## Ni<sub>2</sub>Si/AlP(110) contact
r²SCAN results
interface energy: 1.31 J/m2